Computed values

We ran HSEsol on neutral B at an interstitial site in Sc2GeSe in R-3m, No. 166 (28-atom cell) and found that its DOS near EF (about ±0.4 eV) is 0.174 states/eV per atom.
We ran TM on the (100) facet of Nb4N5 in I4/m, No. 87 (13.7 Å film) and found that its DOS near EF (about ±0.2 eV) is 0.333 states/eV per atom.
We ran HSE06 hybrid DFT on YCu2Si2 in I4/mmm and found that its DOS near EF (about ±0.2 eV) is 0.187 states/eV per atom.
When a (001) film of NdTeCl (about 8 Å thick, with Se for the outermost Te) is calculated with HSE06 hybrid DFT, the calculated E_gap is 1.81 eV.
When Zr3Ta2C5 in C2/m is calculated with HSEsol, the calculated E_gap is 0.00 eV.
When Bi substituting for Zr in MgZr3N in Pm-3m (1 in 24) is calculated with vdW-DF2 (remark: doubtful: it includes the strain energy of another functional's geometry), the ΔE_sub is 3.27 eV.
When a neutral Ca vacancy in CaTiF6 in R-3 (32-atom cell) is calculated with DFT (PBEsol), the total spin magnetic moment of the cell is 2 μ_B and the largest on-site spin moment is 0.159 μ_B.
We ran HISS+SOC on a 2D slab of ZrSnS3Se in Pmn21, No. 31 (3 layers) (remark: doubtful) and found that its EA is 6.05 eV.